compound  space group  method  result  observed
chalcopyrite-type ZnSiP2  -  HSE06  computed E_g (direct) 2.00 eV; mass density 3.38 g/cm3; E_hull (compound itself excluded from the hull) -145 meV per atom  smallest direct gap = 2.96 eV (300 K, electroreflectance), density = 3.39 g/cm³ (X-ray)
ZrNI  R-3m  HSE06  computed E_g (direct) 2.74 eV  -
CsLuO2  #194  HSE06  computed E_g (direct) 4.41 eV  -
NaCaYCdF8  #119  HSE06  computed E_g (direct) 7.54 eV  -
SrLaGaO4  #107  HSE06  computed E_g (direct) 5.02 eV  -
CsBrF4  #12  HSE06  computed E_g (direct) 5.60 eV; mass density 3.71 g/cm3; E_hull (compound itself excluded from the hull) 10 meV per atom  -
Mn2TiS6  #164  HSE06  computed E_g (direct) 0.98 eV  -
LiCuGa2Te4  #82  HSE06  computed E_g (direct) 1.81 eV; mass density 5.22 g/cm3  -
TlAlO2  #155  HSE06  computed E_g (direct) 3.76 eV  -
MgPtI6  #149  HSE06  computed E_g (direct) 1.85 eV  -
CaMn2As2  #164  HSE06  computed E_g (direct) 2.15 eV  -
CaGa2P2  #194  HSE06  computed E_g (direct) 1.64 eV  -